acid hydrolysis of the Hf–N bond by aqueous H$_3$O⁺ in the Hf(OH)$_3$-NH$_2$ cluster model of an oxidized hafnium nitride surface (hydrolysis reaction, 3 additional explicit waters, etchant concentration 1 mol/L) was studied in r2SCAN-D4/SMD//B3LYP-D4 (remark: this method missed its lab check; includes the metal's uptake of water; the metal may hold too few waters), where its ΔG of the reactant complex vs. separated reactants (25 °C) equals -132.4 kJ/mol, its transition-state Gibbs energy with respect to the separated reactants (Hf–N scission, 25 °C) equals -88.8 kJ/mol and its Gibbs free energy change from the separated reactants to the product complex at 25 °C equals -149.1 kJ/mol. Within r2SCAN+rVV10, the reaction Et* → CH2=CH2* + H* (ligand's decomposition on a metal; following C2H6 → Et* + H) on bare Pt(111) surface (1.07 nm² slab cell) (remark: its electronic state is in doubt) is found to have a q$_B$(reacting H, TS) of 0.10 e. Within RPBE//r2SCAN+rVV10, the reaction O-Co(iPr-amd)* + H2 → O-CoH* + HiPr-amd (co-reactant's ligand exchange; following O-H* + Co(iPr-amd)2 → O-Co(iPr-amd)* + HiPr-amd; the grafted Co is bonded to one O and one OH of the surface; iPr-amd = N,N'-diisopropylacetamidinato) on α-cristobalite SiO2(101) with 4.9 single silanols per nm² (1.63 nm² cell) (remark: not checked against measurements; the reference surface isn't in its lowest form; the reference surface relaxed to a lower form) is found to have an E$_{ads}$ before reaction (negative = bound) of 0.06 eV, a ΔE$_{rxn}$ from the separated reactants to the separated products of 0.50 eV, an E(separated products, best site found) − E(separated reactants) of 0.43 eV, an E$_{rxn}$ with the gaseous product still adsorbed, relative to the separated reactants of 0.10 eV and a desorption energy of the gaseous product of 0.41 eV. Within PBEsol + Landauer transport, Ru at the Σ5 (001) twist grain boundary in fcc Ir (substituting for Ir, 1.35 solute atoms per nm²) (remark: the same calculation in r2SCAN missed its lab check on pure metals' clean boundaries; may not be converged) is found to have a solute-induced increase in specific grain boundary resistance of 0.014 fΩ m², a specific resistance of 0.615 fΩ m², a mean electron reflection probability of 55.7 % and a ballistic Landauer conductance per unit area of 0.9049 ×10¹⁵ S/m². The ($\mathrm{Sc_{Si}}$ + $\mathrm{H_{i}}$) complex in 4H-SiC (space group P6$_3$mc, #186) (4H phase, q = 0, Si lattice site with 4 Si–C distances of 1.88–1.89 Å) was studied in DFT (r2SCAN), where its Bader charge of one C atom 0.5 Å from the defect center equals -2.19 e, its Bader charge of one Si atom 2.0 Å from the defect center equals 2.73 e, its mean QTAIM charge q(Si) of 2 atoms 2.1 Å from the centre of the defect equals 2.73 e, its Bader charge of one C atom 3.0 Å from the defect center equals -2.73 e, its q$_{Bader}$(C) at 3.1 Å from the defect centre (mean of 2 atoms, lower-valued of 2 distinct sets there) equals -2.73 e and its mean net Bader charge of 3 carbon atoms located 3.1 Å from the center of the defect (algebraically higher of 2 site types there) equals -2.62 e. The $\mathrm{Cu_{La}}$ defect in A-La$_2$O$_3$ was studied in G₀W₀@r2SCAN + r2SCAN relaxation energies (remark: less sure for a partly filled d or f shell; r2SCAN misplaces the host's 4f levels; the host's gap may be too narrow; not converged with the cell's size; not checked against measurements), where its (2+/3+) triple donor level above the valence band equals 0.43 eV, its (−/0) acceptor level above the valence band equals 1.81 eV and its (2−/−) double acceptor level above the valence band equals 2.53 eV. Within DFT (r2SCAN), hydrogen-occupied oxygen vacancy (one H) in a-In-W-Zn-O, metal atomic ratio In:W:Zn = 3:1:2 (q = -1, H–Zn = 1.81 Å, H–In = 1.94 Å, nearest O at 2.48 Å from H) (remark: a learned potential made the glass; this method's wavenumbers just missed their lab check) is found to have a maximum harmonic vibrational wavenumber of H of 1145 cm-1 and a Bader net charge on hydrogen of -0.47 e. An O atom (bonded to 3 In; 1.61 Å from the defect) at interstitial H (charge +1; as a hydroxyl; nearest metals In at 2.5 Å, In at 2.6 Å, In at 2.7 Å, In at 2.8 Å and In at 2.9 Å) in amorphous In2O3 was studied in DFT (r2SCAN) (remark: such values missed their lab check; a learned potential made the glass), where its nuclear quadrupole coupling constant C_Q of ¹⁷O equals 3.35 MHz and its electric field gradient asymmetry parameter equals 0.48. Zr$_3$Al as a non-crystalline solid (generated by melt quenching) was studied in DFT (PBEsol) (remark: a learned potential made the glass), where its typical distance from Al to the nearest atom of the same element equals 2.72 angstrom, its characteristic distance from Al to its nearest Zr neighbour equals 2.81 angstrom and its typical distance from Zr to the nearest atom of the same element equals 2.91 angstrom. Within HISS, W on Hf's site next to a vacancy of O in monoclinic HfO2 (space group P21/c) (on the O site with 3 Hf neighbours at a mean 2.08 Å, net spin 2 μB at charge +2 and 1 μB at charge +1, in a metastable form at charge +2 and +1) (remark: the host also self-traps holes; such values missed their lab check) is found to have an emission bandwidth at 0 K for hole capture by a center of charge +1 of 0.46 eV. A Si dangling bond (backed by three N) with added OH (charge 0; 1.4 Å into the amorphous Si3N4 from the interface at the N face (000-1) of GaN; nearest its centre are O at 0.5 Å, H at 1.0 Å and Si at 1.3 Å) in a stack of Si$_3$N$_4$/GaN stack with interfaces on the polar GaN faces was studied in PBEsol on HSE06 geometries (remark: atoms' shifts narrowly missed their lab check; one small model of the interface), where its initial-state contribution to the defect-induced Si 2p binding-energy shift of an atom 3.5 Å from the defect's center equals 0.02 eV, its initial-state contribution to the defect-induced Si 2p binding-energy shift of an atom 3.6 Å from the defect's center equals 0.01 eV, its initial-state contribution to the defect-induced Si 2p binding-energy shift of an atom 3.7 Å from the defect's center equals 0.07 eV and its initial-state contribution to the defect-induced Ga 2p binding-energy shift of an atom 4.1 Å from the defect's center equals -0.04 eV. adsorbed SiH$_2$Cl$_2$ → adsorbed SiHCl$_2$ + adsorbed H on Ni/Si-terminated NiSi(111) bearing 1.9 Me-amd ligands per nm² (1.54 nm² cell, Me-amd: N,N'-dimethylacetamidinate) was studied in rev-vdW-DF2 (remark: this method missed its lab check on clean surfaces' barriers; an adsorbed state may be short-lived; the barrier may be too high, as the path starts above the reactants' lowest state; the layer rearranges into a higher form than its reference, and a lower one may exist; the search may have missed a lower arrangement of the layer; the saddle is mainly another motion than the bond's breaking), where its intrinsic activation energy of the surface step, from the adsorbed reactant equals 0.45 eV. atomic S on the Ni-terminated δ-Ni2Si(100) surface (cell convention b < a < c, S, 1.9 nm⁻², minimum-energy site) was studied in rev-vdW-DF2 (remark: this method missed its lab check on pure metals; the clean slab may be magnetic), where its ΔE_S = E(S*) − E(*) − [E(H$_2$S, gas) − E(H$_2$, gas)] equals -1.55 eV. an O vacancy near the interface of SiO2 on the polar faces of Al0.25Ga0.75N (3.0 Å into the amorphous SiO2 from interface 1, the metal face, (0001), of Al0.25Ga0.75N against SiO2, total charge 0, reaction: Si-Si + a free H atom → Si• + H-Si, or a bridge of H) was studied in LC-ωPBE (remark: one path at one site in one model; not checked against measurements), where its ΔE$_{IS}$ vs. the neutral site and an isolated H atom equals 0.06 eV, its transition-state energy relative to the neutral site plus a free H atom equals 0.29 eV and its relative energy of the final state, neutral site plus free H atom as reference equals -0.51 eV. the reaction Rh(EtCp)(cod)* + O* → Rh(cyclo[C(CHCH3)CHCHCHCH])(cod)* + OH* on Rh(211) (cod: 1,5-cyclooctadiene) was studied in optB88-vdW//rev-vdW-DF2 (remark: the same calculation in rev-vdW-DF2 missed its lab check; an adsorbate's ring lies on the surface, and has nearly left its metal; the barrier may be far too high, as the path may not begin at the reactant's lowest pose), where its reaction barrier referenced to the separately adsorbed reactants equals 1.48 eV. Within rev-vdW-DF2, Zr(CH$_3$)Br$_3$ on aluminum-terminated D0₂₃-structured ZrAl$_3$(110) is found to have a Bader net charge Q$_{ads}$ of -1.39 e, a ΔΦ upon adsorption (1 adsorbate per 1.47 nm²) of 0.01 eV and a largest harmonic frequency of the adsorbed species of 3002 cm-1. Within r2SCAN molecular dynamics, the recoil ejection of F from the surface of fluorinated α-Al$_2$O$_3$(0001) (5.1 terminal + 5.1 bridging F nm⁻²) (single trajectory, F bonded to 3 Al atoms of the slab and 2.33 Å lower than the highest atom, given 14.99 eV of kinetic energy along the outward normal, 1.37 nm² supercell, T = 0 K) is found to have a F rise (t = 45.65 fs) of 3.52 angstrom, a F rise (t = 58.72 fs) of 4.07 angstrom and a F rise (t = 71.16 fs) of 4.54 angstrom. Within HISS, interstitial O near the interface of SiO2 on Si(110) (4.8 Å into the amorphous SiO2 from interface 1, bonded to 2 Si at charge 0, bonded to 2 Si at charge -2) (remark: one site in one model; one charge is only metastable; the defect moves or rebonds away from this site; not converged with the cell's size; its depth differs with its charge; the same calculation in HSE06 missed its lab check) is found to have a thermodynamic transition level ε(-1/-2) relative to the Si valence band maximum of -0.52 eV. an N vacancy near the interface of Al2O3 on Al0.25Ga0.75N(0001) (3.5 Å into the Al0.25Ga0.75N from interface 2, the N face, (000-1), of Al0.25Ga0.75N against Al2O3, at a site bonded to 4 Ga) was studied in DFT (r2SCAN) (remark: one site in one model; a metastable level in HSE06; the same calculation in HSE06 missed its lab check), where its thermodynamic charge-state transition energy (+2/+1) from the valence band top of Al$_{0.25}$Ga$_{0.75}$N equals 0.34 eV, its thermodynamic charge-state transition energy (+1/0) from the valence band top of Al$_{0.25}$Ga$_{0.75}$N equals 2.68 eV and its thermodynamic charge-state transition energy (0/-1) from the valence band top of Al$_{0.25}$Ga$_{0.75}$N equals 2.74 eV. Within RPBE on r2SCAN geometries, interstitial Zr in amorphous TiN (atom relaxed after insertion at the largest voids, unweighted mean over sites) (remark: not checked against measurements; a learned potential made the glass; an estimate, as the glass settled further at some sites) is found to have a heat of solution relative to bulk Zr of -0.90 eV. An O atom (bonded to 1 In and 2 Ga; 2.62 Å from the defect) at interstitial H (charge +1; as a hydroxyl; nearest metals Ga at 2.4 Å, Ga at 2.5 Å, Ga at 2.5 Å, Ga at 2.6 Å and In at 3.2 Å) in amorphous In-Ga oxide (In:Ga = 1:1) was studied in DFT (r2SCAN) (remark: such values missed their lab check; a learned potential made the glass), where its nuclear quadrupole coupling constant C_Q of ¹⁷O equals 4.79 MHz and its electric field gradient asymmetry parameter equals 0.27. The etch step CCl4(g) → CCl3 (near the surface, with no covalent bond to it) + Cl (on 1 Sn), where the CCl3 is held as a cation (CCl4 breaking its C-Cl bond) on bare rutile SnO2(110) (1.29 nm² cell) was studied in r2SCAN+rVV10 (remark: sensitive to the slab's thickness; so low a frequency is only rough), where its lower limit of the transition-state imaginary vibrational frequency equals 22 cm-1. An O atom (bonded to 3 In; 3.69 Å from the defect) at interstitial H (charge +1; as a hydroxyl; nearest metals Zn at 2.5 Å, In at 2.7 Å, Zn at 3.0 Å, Zn at 3.1 Å and Ga at 3.4 Å) in low-density a-InGaZnO$_4$ (ρ = 5.24 g/cm³) was studied in DFT (r2SCAN) (remark: not checked against measurements; a learned potential made the glass; includes a lasting rearrangement of the glass; without the cell's charged background, about 0.2 eV higher per unit of positive charge; with the core hole its sign may differ), where its initial-state contribution to the O 1s binding energy shift from the average over O atoms in the defect-free film equals -0.07 eV and its ΔE$_B$(O 1s, initial state) with respect to the same site in the defect-free cell equals 0.00 eV. gaseous GaH2(OMe) (name: dihydrido(methoxo)gallium) was studied in binary-encounter-Bethe (BEB) theory on G0W0 levels//ωB97X-D3(BJ) (remark: not checked against measurements), where its E(σ$_{max}$) for electron-impact ionization equals 81 eV.